{"compound": "reaction Ni(dmap)2(g) + 2 SiH3N(CH3)2(g) → NiSi2(s) + Hdmap(g) + CH3N(CH3)CH2C(CH3)O(g) + 2 HN(CH3)2(g) + 2 H2(g)", "system": "Hdmap: 1-dimethylamino-2-propanol, dmap: 1-dimethylamino-2-propoxide", "method": "ωB97M(2) with measured sublimation enthalpies and rev-vdW-DF2's formation energy of the solid", "remark": "the same calculation in ωB97M-V missed its lab check", "heat of reaction at 298 K (ΔH) [eV]": 0.14}
{"compound": "hydrolysis of the Ge-H bond of Ge(SiH3)3-H (a cluster model of SiGe) by water assisted by H3PO4 in aqueous solution", "system": "3 additional explicit water molecules, 1 M etchant, direct pathway without adduct formation", "method": "r2SCAN-D4/SMD//B3LYP-D4", "remark": "this method missed its lab check", "free energy of the pre-reaction complex with respect to the isolated reactants at 25 °C [kJ/mol]": 34.0, "free energy barrier measured from the isolated reactants at 25 °C for forming Ge–O and breaking Ge–H with H transfer [kJ/mol]": 140.6, "relative Gibbs energy of the post-reaction complex (25 °C, separated reactants as zero) [kJ/mol]": 38.8}
{"compound": "interstitial H near the amorphous Al2O3/β-Ga2O3(-201) interface", "system": "5.0 Å into the β-Ga2O3 from interface 2, bonded to 1 O at charge +1, bonded to 2 Ga at charge -1, Fermi level at the VBM of β-Ga2O3, against H2 molecules", "method": "r2SCAN", "remark": "one site in one model; not checked against measurements", "formation energy of the +1 charge state [eV]": -2.14, "formation energy of the -1 charge state [eV]": 4.54}
{"compound": "wurtzite-type BeO with zinc substituted on 25% of the cation sites", "system": "no applied stress, one quasirandom Be36Zn12O48 supercell, single-domain homogeneous reversal by way of the h-BN-type structure", "method": "HSE06 on r2SCAN+rVV10 geometries", "remark": "not checked against measurements", "polarization reversal barrier [meV per formula unit]": 237.6}
{"compound": "non-crystalline In–Ga–Zn oxide with [In]:[Ga]:[Zn] = 1:3:2", "system": "O atom (bonded to 2 In and 1 Ga; to 2 In and 2 Ga without the defect; 3.58 Å from the defect) at interstitial H (charge -1; as H on metal; nearest metals Zn at 1.7 Å, Zn at 1.7 Å, Ga at 2.6 Å, Ga at 3.0 Å and Zn at 3.6 Å)", "method": "r2SCAN", "remark": "not checked against measurements; a learned potential made the glass; usually not the lowest form at this charge; without the cell's charged background, about 0.2 eV higher per unit of positive charge; with the core hole its sign may differ", "initial-state O 1s binding energy relative to the average for oxygen in the defect-free film [eV]": -0.20, "initial-state O 1s core-level binding energy shift relative to the same atom in the defect-free structure [eV]": 0.03}
{"compound": "HCOOH* → CHOH* + O* on Rh(111) precovered with 1.3 hfac nm⁻²", "system": "1.57 nm² cell, hfac: hexafluoroacetylacetonate", "method": "harmonic transition-state theory on RPBE//rev-vdW-DF2", "remark": "the barrier may be too high, as the path starts above the reactants' lowest state; any barrier to entering the layer is left out", "log10 of the reactive sticking coefficient at 300 °C, neglecting site blocking by the layer": -15.4}
{"compound": "AlN", "system": "S–Ti defect pair (S_N–Ti_Al), charge 0, spin 1, about C3v symmetry, nucleus: N with 3 Al at 1.84 to 1.86 Å and 1 Ti at 2.04 Å, 2.04 Å from the atom with the most spin, mean of 3 alike", "method": "PBEsol on HSE06 geometries", "¹⁴N Fermi contact hyperfine constant [MHz]": -1.72, "nitrogen-14 anisotropic hyperfine parameter (A∥ − a)/2 [MHz]": 0.89, "¹⁴N nuclear quadrupole coupling constant [MHz]": -0.71, "atomic spin population (Voronoi partitioning) [electrons]": 0.043}
{"compound": "near-interface Ga-O bond (regular, non-defective) in SiO2 on polar-face GaN", "system": "0.0 Å into the GaN from interface 1, the Ga face, (0001), of GaN against SiO2, total charge 0, reaction: among the atoms of Ga-O + HF, a step that breaks Ga-O, Ga-F and O-H and forms Ga-F, Ga-O and O-H", "method": "RPBE", "remark": "one path at one site in one model; may include a change elsewhere in the stack; not checked against measurements", "EFS − EIS [eV]": -0.76}
{"compound": "V_In near the Al2O3/In0.5Ga0.5As(110) interface", "system": "In0.5Ga0.5As side of interface 2, 2.6 Å in, lower In0.5Ga0.5As (110) face against Al2O3, 4 As first neighbours", "method": "HISS", "remark": "one site in one model; the defect moves or rebonds away from this site; includes a wider rearrangement of the stack; not converged with the cell's size; an unsure charge correction; the same calculation in HSE06 missed its lab check", "effective U for charge state 0 [eV]": -2.36}
{"compound": "a-In-Zn-O (cation ratio In:Zn = 2:1)", "system": "O atom (neighbours In at 2.10 Å (which has 5 O), In at 2.15 Å (3 O), In at 2.20 Å (6 O); 3.15 Å from the defect) at an O vacancy (charge 0; the missing O was bonded to 3 In; nearest metals In at 1.6 Å, In at 2.0 Å, In at 2.4 Å, Zn at 3.1 Å and In at 3.5 Å), 1 eV line broadening, absolute energy scale set by the measured peak of ZnO", "method": "r2SCAN with a full core hole", "remark": "not checked against measurements; a learned potential made the glass", "O K-edge XANES peak height (absolute cross section, peak 1 of 3) [Mb]": 1.01, "O K-edge XAS peak cross-section (peak 2 of 3) [Mb]": 0.64, "O K-edge XAS peak height (absolute cross section, 3rd of 3 peaks) [Mb]": 0.38}
{"compound": "Ge", "system": "substitutional Cd impurity (Cd_Ge), at the measured lattice, charge 0, spin 1, about C3v symmetry, nucleus: Ge with 3 Ge at 2.41 to 2.44 Å and 1 Cd at 2.57 Å, with the most spin, mean of 3 alike", "method": "PBEsol on HSE06 geometries", "remark": "probably depends on the cell's size; sensitive to the k-mesh", "atomic spin population (Voronoi partitioning) [electrons]": 0.117}
{"compound": "a free-standing (112) film of 8 cation layers cut from tetragonal (P42/nmc) HfO2", "system": "indexed on a 3.6 × 3.6 × 5.2 Å cell, with 3 HCl taken up on each face per 36 Å² cell", "method": "r2SCAN+rVV10", "remark": "not checked against measurements; it may have no barrier to the lower form; sensitive to the arrangement of H; only metastable", "effective CN in cation plane 1, counted from the surface of higher vacuum energy": 7.2, "effective CN in cation plane 2, counted from the surface of higher vacuum energy": 6.2, "effective CN in cation plane 3, counted from the surface of higher vacuum energy": 7.6, "effective CN in cation plane 4, counted from the surface of higher vacuum energy": 6.3, "effective CN in cation plane 5, counted from the surface of higher vacuum energy": 6.9, "effective CN in cation plane 6, counted from the surface of higher vacuum energy": 6.2}
{"compound": "GaN", "system": "Cd–Mg defect pair (Cd_Ga–Mg_Ga), charge 0, spin 1, about Cs symmetry, nucleus: Cd with 4 N at 2.12 to 2.21 Å, part of the defect, 2.21 Å from the atom with the most spin", "method": "DD-PBE0 on HSE06 geometries", "remark": "the isotropic part lacks core polarization", "isotropic hyperfine parameter a(¹¹¹Cd) [MHz]": 392, "axial hyperfine parameter b of ¹¹¹Cd (defined by A∥ = a + 2b) [MHz]": 20.1}
{"compound": "gaseous SFCl", "system": "name: chlorofluorosulfur", "method": "binary-encounter-Bethe (BEB) theory on G0W0 levels//ωB97X-D3(BJ)", "remark": "not checked against measurements", "Maxwell-averaged electron ionisation rate coefficient ⟨σv⟩ at Te = 2 eV [m³/s]": 1.6e-16, "Maxwell-averaged electron ionisation rate coefficient ⟨σv⟩ at Te = 3 eV [m³/s]": 1.4e-15, "Maxwell-averaged electron ionisation rate coefficient ⟨σv⟩ at Te = 5 eV [m³/s]": 9.2e-15, "Maxwell-averaged electron ionisation rate coefficient ⟨σv⟩ at Te = 10 eV [m³/s]": 5e-14}
{"compound": "Si(001)-2×1 surface without adsorbates", "system": "band of the scissor of NH2 bonded to Ge (one mode per cell) at the reacting site after the step NH3(g) → NH2* + H* (at neighbouring atoms of two dimers in one row (bare Ge and bare Ge)), A_cell = 2.4 nm²", "method": "PBEsol", "remark": "not checked against measurements; the product may have lower forms", "per-cell infrared absorption intensity for light polarized normal to the surface [km/mol]": 7.1}
{"compound": "Mg_5 cluster on uncovered β-Mo2N(001)", "system": "most stable isomer not lying flat on the surface", "method": "PBEsol", "shortest Mg-Mg bond length in the cluster [Å]": 3.07, "nearest-neighbor distance to a surface N atom [Å]": 2.14, "cluster net charge from Bader analysis [e]": 3.66, "cluster net spin magnetic moment from Hirshfeld analysis [Bohr magnetons]": 0.0, "cluster–substrate binding energy excluding the relaxation of the detached cluster (positive = bound) [eV]": 7.83}
{"compound": "O adatom on the Mo(321) surface with an initial (CH3)3CN areal density of 3.0 nm⁻²", "system": "lateral cell area: 1.67 nm²", "method": "r2SCAN+rVV10//rev-vdW-DF2", "remark": "the same calculation in rev-vdW-DF2 missed its lab check on clean surfaces; the layer has a lower arrangement that the search missed; the search may have missed a lower arrangement of the layer; the clean surface's cell may differ in width", "ΔE_ads relative to the clean surface (positive = weaker adsorption) [eV]": 0.08}
{"compound": "a-Ga-Zn-O (cation ratio Ga:Zn = 1:2)", "system": "Zn atom (bonded to 4 O; 3.32 Å from the defect) at an O vacancy (charge +2; the missing O was bonded to 1 Ga and 3 Zn; nearest metals Ga at 2.1 Å, Zn at 2.4 Å, Zn at 2.4 Å, Zn at 2.6 Å and Zn at 3.3 Å)", "method": "r2SCAN", "remark": "not checked against measurements; a learned potential made the glass; includes a lasting rearrangement of the glass; without the cell's charged background, about 0.2 eV higher per unit of positive charge; with the core hole its sign may differ", "initial-state Zn 1s binding energy relative to the average for zinc in the defect-free film [eV]": -0.14, "initial-state Zn 1s core-level binding energy shift relative to the same atom in the defect-free structure [eV]": 0.05}
{"compound": "N2H4 adsorbed on Ir(211) precovered with 1.6 hfac per nm²", "system": "1.82 nm² cell, hfac: hexafluoroacetylacetonate", "method": "RPBE//rev-vdW-DF2", "remark": "the same calculation in rev-vdW-DF2 missed its lab check on clean surfaces", "E_ads (negative if bound) [eV]": -1.93}
{"compound": "4H-SiC", "space_group": "P6_3mc", "system": "Cl–F defect pair (Cl_C–F_i), at a hexagonal (h) C lattice site, total spin moment 1 μB in the +1 charge state and 0 μB in the 0 charge state", "method": "HISS", "remark": "such values missed their lab check", "PL FWHM (0 K, hole capture, initial charge 0) [eV]": 0.50}
{"compound": "single W adatom on Ta(110) with Mn in a quarter of its top layer", "method": "transition-state theory on RPBE with PBEsol's prefactor", "remark": "not checked against measurements; the clean slab's structure differs between functionals; the added element's arrangement is assumed; the prefactor is assumed, and may be tenfold off", "Γex per path for adatom exchange with a surface atom at 25 °C [s⁻¹]": 450000, "Γex per path for adatom exchange with a surface atom at 100 °C [s⁻¹]": 1.1e+07, "Γex per path for adatom exchange with a surface atom at 250 °C [s⁻¹]": 3.9e+08, "Γex per path for adatom exchange with a surface atom at 400 °C [s⁻¹]": 2.9e+09}
{"compound": "shorted capacitor of tetragonal (P42/nmc) HfO2 (100) between RuAl(110) electrodes", "system": "8 cation planes thick, clamped to the polar phase's lattice, pseudocubic indices, fourfold axis in the plane along the polar phase's long axis, CsCl-type RuAl strained to fit the film, abrupt single-domain model", "method": "r2SCAN+rVV10", "remark": "not checked against measurements; the film's middle turned polar", "zero-field out-of-plane polarisation of the structure at the film centre, referenced to the cubic fluorite phase [μC/cm²]": 1.2, "electric displacement D at the film center [μC/cm²]": 1.7, "out-of-plane strain εzz in the middle of the film (vs. bulk at the same in-plane lattice constants) [%]": -0.2}
{"compound": "a-In-Zn-O (cation ratio In:Zn = 1:5)", "system": "Zn atom (with a share of the trapped electrons; neighbours O at 1.91, 1.96 and 2.37 Å; nearest metal Zn at 2.43 Å; 1.7 Å from the defect) at an O vacancy (charge 0; the missing O was bonded to 4 Zn; nearest metals Zn at 1.6 Å, Zn at 1.7 Å, Zn at 1.8 Å, Zn at 2.5 Å and In at 3.0 Å)", "method": "r2SCAN", "remark": "a learned potential made the glass; it may ionize in a larger cell", "sphere-projected s population difference for the same atom (defective minus defect-free)": 0.07}
{"compound": "yttrium- and titanium-doped HfO2 in the nonpolar Pbcn o-phase (12.5% and 6.25% of cation sites, respectively) with a compensating oxygen deficiency of 3.12% of the O sites", "system": "σ = 0, single SQS configuration, Hf26Y4Ti2O62", "method": "r2SCAN", "remark": "not checked against measurements", "minimum pseudocubic lattice parameter [Å]": 4.997, "pseudocubic lattice parameter bpc, with apc ≤ bpc ≤ cpc [Å]": 5.237, "longest pseudocubic lattice constant [Å]": 5.704}
{"compound": "interstitial H near the interface of nitrided SiO2 on Si0.75Ge0.25(110) strained to Si", "system": "d = 9.5 Å from interface 1 into Si0.75Ge0.25, q = +1: 2 Si neighbours, q = -1: 1 Si neighbours", "method": "HSE06", "remark": "one site in one model; shallow levels aren't counted", "equilibrium charge state with EF = E_VBM of Si0.75Ge0.25 [e]": 1, "stable charge q at the Si0.75Ge0.25 conduction-band edge Fermi level position [e]": -1}
{"compound": "a-Ga-Zn-O (cation ratio Ga:Zn = 1:1)", "system": "O atom (neighbours Ga at 1.81 Å (which has 4 O), Zn at 1.89 Å (4 O), Ga at 1.90 Å (3 O); 2.96 Å from the defect) at an O vacancy (charge 0; the missing O was bonded to 1 Ga and 2 Zn; nearest metals Ga at 1.5 Å, Zn at 1.8 Å, Zn at 2.1 Å, Ga at 2.8 Å and Ga at 3.3 Å), 1 eV line broadening, absolute energy scale set by the measured peak of ZnO", "method": "r2SCAN with a full core hole", "remark": "such values missed their lab check; a learned potential made the glass", "O K-edge absorption onset at a cross section of 0.25 Mb [eV]": 532.22, "O K-edge absorption centroid position in the 528–548 eV window [eV]": 538.89, "oxygen K-edge absorption peak energy (1st of 3 peaks) [eV]": 535.6, "position of the 2nd of 3 oxygen K-edge absorption peaks [eV]": 539.3, "O K-edge XAS peak energy E_peak (3rd of 3) [eV]": 546.5}
{"compound": "non-crystalline In–Ga–Zn oxide with [In]:[Ga]:[Zn] = 2:3:1", "system": "In atom (bonded to 3 O and 1 H; to 4 O without the defect; 1.82 Å from the defect) at an O vacancy holding one H (charge +1; as H on metal; the missing O was bonded to 2 In and 1 Ga; nearest metals Ga at 1.9 Å, In at 1.9 Å, In at 2.5 Å, Ga at 2.9 Å and Zn at 3.0 Å)", "method": "r2SCAN", "remark": "not checked against measurements; a learned potential made the glass; without the cell's charged background, about 0.2 eV higher per unit of positive charge; with the core hole its sign may differ", "initial-state In 1s binding energy relative to the average for indium in the defect-free film [eV]": 0.71, "initial-state In 1s core-level binding energy shift relative to the same atom in the defect-free structure [eV]": 0.73}
{"compound": "hydroxyl-terminated α-Al2O3(0001), 15.3 bridging OH per nm²", "system": "reaction Cr(CO)6 → Cr(CO)5* + CO (neutral ligand's displacement), lateral cell area of 1.37 nm²", "method": "r2SCAN+rVV10", "ZPE correction to the adsorption energy of the unreacted adsorbed state [eV]": 0.01, "ZPE(separated products) − ZPE(separated reactants) [eV]": -0.08}
{"compound": "the reaction Ti(N(CH3)2)2Cl2(g) + 2 SiHCl3(g) + 2 H2(g) → TiSi2(s) + 2 CH3NCH2(g) + 8 HCl(g)", "method": "optB88-vdW//rev-vdW-DF2", "remark": "this method missed its lab check, putting depositions too far uphill", "ΔE_rxn (electronic) [eV]": 9.66, "reaction free energy at 200 °C with each gas at 1 bar [eV]": 6.01, "reaction free energy at 300 °C with each gas at 1 bar [eV]": 5.33, "reaction free energy at 400 °C with each gas at 1 bar [eV]": 4.64}
{"compound": "wurtzite-phase Al0.67Sc0.33N (0001) layer between two grounded Ti-terminated TiN (111) contacts", "system": "8 cation planes thick, ordered alloy with zigzag chains of the rarer cation, rock-salt TiN strained to fit the film, single domain, with 1/3 F added for each outermost cation at its top interface, polarized toward the top interface, planes counted from the interface that the polarization points away from", "method": "r2SCAN+rVV10", "remark": "not checked against measurements; the electrode is strained by up to 5.6%", "Fermi-level density of states of cation layer 1 [per eV per cation]": 0.053, "Fermi-level density of states of cation layer 2 [per eV per cation]": 0.0067, "Fermi-level density of states of cation layer 3 [per eV per cation]": 0.00070, "Fermi-level density of states of cation layer 4 [per eV per cation]": 8.1e-05, "Fermi-level density of states of cation layer 5 [per eV per cation]": 6.8e-05, "Fermi-level density of states of cation layer 6 [per eV per cation]": 0.00027}
{"compound": "HfO2/SiO2 on Si0.75Ge0.25(001) strained to Si", "system": "Si dangling bond (backed by two Ge and one O) with B in place of the Si (charge 0; 0.9 Å into the Si0.75Ge0.25 from the Si0.75Ge0.25/SiO2 interface at the channel's lower face; nearest its centre are B at 0.0 Å, O at 1.3 Å and Ge at 2.1 Å) in a stack", "method": "PBEsol on HSE06 geometries", "remark": "atoms' shifts narrowly missed their lab check; one small model of the interface; the alloy is an ordered stand-in", "defect-induced initial-state O 1s core-level shift for one atom 1.3 Å from the defect center [eV]": 0.62, "average initial-state Ge 2p BE shift due to the defect for 2 atoms 2.1 Å from its center [eV]": -0.05, "defect-induced initial-state Si 2p core-level shift for one atom 2.8 Å from the defect center [eV]": 0.21, "defect-induced initial-state Si 2p core-level shift for one atom 3.2 Å from the defect center [eV]": 0.00, "defect-induced initial-state Si 2p core-level shift for one atom 3.4 Å from the defect center [eV]": -0.02, "mean initial-state Si 2p core-level shift (CLS) in binding energy due to the defect for 2 atoms at 3.8 Å from its centre (lower in value of 2 inequivalent sets there) [eV]": -0.04}
{"compound": "W(110) (clean)", "system": "band of the antisymmetric W-O stretch of O bonded to Mo and two W (one mode per cell) at the reacting site after the step MoO2Cl2 → MoO2Cl* + Cl*, A_cell = 1.1 nm²", "method": "PBEsol", "remark": "the product may have lower forms", "d_avg of the bonds involved in the stretching mode [Å]": 2.144}